An In atom (neighbours O at 2.06, 2.06, 2.16 and 2.20 Å; H at 2.05 Å; nearest metal Ga at 3.23 Å; 2.05 Å from the defect) at an O vacancy holding two H (charge 0; as two H on metals; the missing O was bonded to 4 In; nearest metals In at 2.2 Å, In at 2.2 Å, In at 2.2 Å, In at 2.3 Å and In at 3.7 Å) in amorphous indium gallium zinc oxide with an atomic ratio of In:Ga:Zn = 4:1:1 was studied in HSE06 ΔSCF on r2SCAN geometries (remark: not checked against measurements; a learned potential made the glass; includes a lasting rearrangement of the glass), where its ΔBE(In 3d) relative to the In mean in the defect-free film equals 0.08 eV.
Within r2SCAN+rVV10, AlCl₃ on Ge(100)-(2×1) bearing an OH–H pair on every dimer in the same-side (non-alternating) arrangement along the row (molecularly adsorbed at 0.78 per nm²) (remark: not checked against measurements) is found to have an energy of adsorption from half an isolated Al₂Cl₆ molecule of -1.65 eV.
an O vacancy with added 2 H near the interface of amorphous Al2O3 on β-Ga2O3(-201) (1.1 Å from interface 1 on the amorphous Al₂O₃ side) was studied in HSE06 (remark: one site in one model; a lower structure may be missing; includes a wider rearrangement of the stack; not checked against measurements), where its passivation reaction energy (negative if exothermic) exchanging atoms with H2 molecules (Fermi level at mid-gap of β-Ga2O3) equals -0.69 eV.
Within ωB97X-D3(BJ), the MoCl₅···SiF(OSiH₃)₃ reactant complex on the gas-phase pathway to MoCl₄F + SiCl(OSiH₃)₃ (doublet; second reactant: a molecular model of a fluoride; surface modeled: silica) is found to have a separation of the silicon and chlorine atoms between which the reaction forms a bond of 3.51 angstrom and a bond order (Mayer) of the Si–Cl bond formed on going from reactants to products of 0.03.
gaseous GaMe2(OPh)⁻ (doublet, anion of: dimethyl(phenoxo)gallium) was studied in ωB97X-D3(BJ), where its distance from the gallium centre to a ligand carbon atom equals 2.018 angstrom, its interatomic distance d(Ga-O) equals 1.948 angstrom, its C–Ga–C angle equals 114 degrees, its smallest ∠(C–Ga–O) equals 100 degrees and its θ_max(C–Ga–O) equals 105 degrees.
Within r2SCAN+rVV10, the reaction O-H* + O-Si(SiCl3)Cl2* → (O)2Si(SiCl3)Cl* + HCl (later ligand exchange; following O-H* + Si2Cl6 → O-Si(SiCl3)Cl2* + HCl; the grafted Si is bonded to one O of the surface; SiCl3 = trichlorosilyl) on OH-covered a-SiO₂ with 4.1 OH nm⁻² (in-plane supercell area 1.45 nm²) (remark: may be largely strain; one patch of a glass that a learned potential made) is found to have a r(Si-O), bond formed, in the product geometry of 1.64 angstrom.
SiMe3F adsorbed on β-Si3N4(0001) with 6.0 NH2 and 6.0 NH per nm² (molecularly adsorbed at 0.67 per nm²) was studied in r2SCAN+rVV10, where its slab deformation energy equals 0.01 eV, its adsorbate contribution to the deformation energy equals 0.01 eV, its interaction energy of adsorbate and substrate frozen in their adsorbed geometries equals -0.45 eV and its ΔE_c,nl on adsorption (nonlocal dispersion term) equals -0.27 eV.
Within r2SCAN+rVV10, rutile TiO2 with 2 Al for Ti and 1 O vacancy in 16 formula units (lowest arrangement found, (101) film strained 50% of the way to the lattice of SnO2, space group P1, the ideal rutile cell's axes) (remark: this method missed its lab check; the rutile cell can't hold a distortion that may lower it; for one orientation of the dopants; the cell is polar, so this may be a frozen ferroelectric's response; r2SCAN+rVV10 missed a lab check of how strain shifts anatase's soft mode; undoped rutile TiO2 comes out much too soft) is found to have an ω_soft (E ∥ a) of 86 cm-1, a wavenumber of the soft transverse optical phonon polarised along b of 86 cm-1, a frequency of the c-polarised soft phonon of 86 cm-1, a relative contribution of the soft mode to the lattice dielectric constant along a of 0.16, a fraction of the b-axis ionic permittivity due to the soft mode of 0.13 and a soft-mode fraction of the ionic dielectric constant along c of 0.30.
Within transition-state theory on optB88-vdW//r2SCAN+rVV10, the reaction Mo(C6H6)2 → C12H11Mo* + H* (by C-H scission) at a full inhibitor layer of bis(dimethylamino)dimethylsilane (bound by SiMe2(NMe2)2 → SiC4H12N* + C2H6N*; 1.3 per nm²), less one molecule per cell, on clean W(110) (1.48 nm² surface unit cell, gas-phase pressure of 10 Pa) (remark: not checked against measurements; a structure isn't fully relaxed; assumes that the H is carried off; with estimated vibrations) is found to have a lg(r_net / s⁻¹) per site, competing pathways excluded, T = 150 °C of 4.2, a lg(r_net / s⁻¹) per site, competing pathways excluded, T = 250 °C of 4.2 and a lg(r_net / s⁻¹) per site, competing pathways excluded, T = 350 °C of 4.1.
The reaction [C5H13O2Si]* + Hf(NMe2)4 → NMe2* + [C5H13O2Si]Hf(NMe2)3* (Hf(NMe2)4 = tetrakis(dimethylamido)hafnium) at a full inhibitor layer of trimethoxy(propyl)silane (bound by Si(nPr)(OMe)3 → SiC5H13O2* + CH2O* + ½ H2; 2.0 per nm²) on clean Mo(110) (in-plane cell area 1.54 nm²) was studied in rev-vdW-DF2//r2SCAN+rVV10 (remark: not checked against measurements; an unconfirmed saddle), where its ΔE_TS (vs. separated reactants) equals 1.88 eV and its reaction barrier from the adsorbed state equals 2.53 eV.
PdBr₂ (palladous bromide) in C2/c, #15 was studied in rev-vdW-DF2 (remark: has imaginary modes), where its d_min(Br-Br) equals 3.347 angstrom, its minimum Br-Pd distance equals 2.459 angstrom and its d_min(Pd-Pd) equals 3.296 angstrom.
Within HSE06 on r2SCAN+rVV10 geometries, a free-standing (001) film of 6 cation layers cut from polar orthorhombic (Pca21) Hf0.5Zr0.5O2 (polar axis c, Hf and Zr in alternate planes, with 2 NH3 taken up on each face per 26 Å² cell, faces named by its polarization as cut) (remark: not checked against measurements; the film left that phase as it relaxed, and what it became depends on the search; rough, as the bare film leaves this phase) is found to have a mean NH₃ uptake energy per molecule, relative to the adsorbate-free film (negative if downhill) of -0.637 eV.
An O atom (bonded to 1 In and 3 Zn; 3.74 Å from the defect) at an O vacancy holding one H (charge +1; as H on metal; the missing O was bonded to 1 In and 2 Zn; nearest metals Zn at 1.9 Å, In at 2.0 Å, Zn at 2.0 Å, In at 3.2 Å and Zn at 3.3 Å) in a-InZnO (In:Zn = 1:2) was studied in r2SCAN (remark: such values missed their lab check; a learned potential made the glass), where its nuclear quadrupole coupling constant C_Q of ¹⁷O equals -1.58 MHz and its EFG asymmetry parameter η equals 0.54.
An O atom (bonded to 2 Ga and 1 Zn; 3.49 Å from the defect) at interstitial H (charge +1; as a hydroxyl; nearest metals Zn at 2.5 Å, In at 2.5 Å, Ga at 2.5 Å, Zn at 2.6 Å and In at 2.7 Å) in amorphous indium gallium zinc oxide with an atomic ratio of In:Ga:Zn = 1:3:2 was studied in HSE06 on r2SCAN geometries (remark: such values missed their lab check; a learned potential made the glass), where its nuclear quadrupole coupling constant C_Q of ¹⁷O equals 3.63 MHz.
An O atom (neighbours In at 2.13 Å (which has 6 O), In at 2.15 Å (6 O), In at 2.16 Å (6 O), Zn at 2.28 Å (3 O); 3.62 Å from the defect) at an O vacancy (charge 0; the missing O was bonded to 1 In and 3 Zn; nearest metals Zn at 1.7 Å, Zn at 1.9 Å, In at 2.2 Å, Zn at 2.4 Å and Zn at 3.1 Å) in amorphous In-Zn oxide (In:Zn = 1:3) was studied in r2SCAN ΔSCF (remark: not checked against measurements; a learned potential made the glass; it may ionize in a larger cell), where its ΔBE(O 1s) relative to the O mean in the defect-free film equals -0.37 eV.
Within HSE06 on r2SCAN+rVV10 geometries, wurtzite Zn0.67Mg0.33O with Be on 8.33% of the cation sites (stress-free, one quasi-random Zn28Mg16Be4O48 cell, lowest unconstrained path found for polarization reversal in 48 formula units) is found to have a calculated band gap (at the transition state) of 3.52 eV.
Within r2SCAN+rVV10, one Ca atom on free-standing graphene with a hexavacancy (one ring removed) (where the adatom comes to rest) (remark: this method missed its lab check) is found to have a vertical distance from the sheet midplane of 0.00 angstrom.
Within PBEsol + Boltzmann transport with a constant mean free path, K₂Cu₅Te₅ in Cmcm, #63 (crystal structure from r²SCAN, cell edges a, b, c in order of increasing length) (remark: not checked against measurements; without dispersion, so weakly bound layers or chains may lie too far apart) is found to have a transverse orbital magnetoresistance Δρ/ρ at Bλ = 100 T nm (averaged over three axes) of 4.3 %, a transverse orbital magnetoresistance Δρ/ρ at Bλ = 1000 T nm (averaged over three axes) of 68 %, a three-axis-averaged longitudinal orbital magnetoresistance at Bλ = 100 T·nm of 3.3 % and a three-axis-averaged longitudinal orbital magnetoresistance at Bλ = 1000 T·nm of 17 %.
Vacancy-assisted diffusion of substitutional Si on Ag sites in Ag (metallic silver) (path: the lowest for long-range travel) was studied in r2SCAN, where its migration energy barrier equals 0.41 eV.
SrMg in Pm3̄m, #221 (relaxed using the r2SCAN functional) was studied in LAK, where its areal ballistic conductance for transport normal to the (001) plane equals 0.481 ×10¹⁵ S/m², its areal ballistic conductance for transport normal to the (110) plane equals 0.552 ×10¹⁵ S/m² and its areal ballistic conductance for transport normal to the (111) plane equals 0.585 ×10¹⁵ S/m².
polarite (Pd₂PbBi) (after r2SCAN structural relaxation, unit cell with b < a < c) was studied in PBEsol + Boltzmann transport with a constant mean free path (remark: not checked against measurements), where its transverse orbital magnetoresistance Δρ/ρ at Bλ = 100 T nm (averaged over three axes) equals 3.6 %, its transverse orbital magnetoresistance Δρ/ρ at Bλ = 1000 T nm (averaged over three axes) equals 64 %, its three-axis-averaged longitudinal orbital magnetoresistance at Bλ = 100 T·nm equals 1.6 % and its three-axis-averaged longitudinal orbital magnetoresistance at Bλ = 1000 T·nm equals 25 %.
The O–Te complex (Oᵢ–Te_Si) in Si (elemental silicon) (charge 0, Cs symmetry, local vibrational mode: the 2nd highest of 2, mostly of atoms other than the defect's O) was studied in RPBE at r2SCAN's lattice, where its harmonic frequency calculated in the 64-atom host supercell with one k-point equals 621 cm-1.
Within detailed balance with unit sticking on rev-vdW-DF2, CH3Br adsorbed on Si-terminated C54-TiSi2(111) (remark: this method missed its lab check on binding energies) is found to have a base-10 logarithm of the desorption rate constant in s⁻¹ at 200 °C of 11.4, a base-10 logarithm of the desorption rate constant in s⁻¹ at 300 °C of 12.0 and a base-10 logarithm of the desorption rate constant in s⁻¹ at 400 °C of 12.3.
amorphous gallium zinc oxide (Ga:Zn = 1:2 in atomic ratio) with interstitial hydrogen was studied in HSE06 (relaxed in HSE06) (remark: a learned potential made the glass; not checked against measurements; some of its traps are shallow in r2SCAN, and may ionise in a larger cell), where its site-to-site spread (1σ) in the energy of an OH group next to two trapped electrons, referenced to the hydride, for charge state -1 equals 0.26 eV.